DFT results

TaV (space group P21/m); DFT (PBE); N(E) within ~0.2 eV of E_F 1.559 states/eV per atom; mean magnitude of the group velocity on the Fermi surface 3.136 10⁵ m/s